DFT results

Within DFT (PBEsol), the (100) surface of ZrPd2Au in I4/mmm (4.0 Å film) is found to have a calculated E_gap of 0.00 eV.
The (110) surface of YLuS3 in No. 63 (10.7 Å film) was studied in hybrid DFT (HSE06), where its calculated E_gap equals 1.74 eV.